According to our DFT code (PBEsol), GaN: GaN with 2 C and 1 Si added, and 1 Ga and 1 N removed, in charge state +2, structure 9b0b93 has an energy relative to the starting structure of -0.64 eV.
According to VASP (PBEsol with hybrid band edges), as-grown Ge:Tl (Tl concentration 10^20.21 cm⁻³, growth at 450 °C) (remark: in holes, at the solubility limit) has a base-10 logarithm of the doping limit per cm³ of 13.90.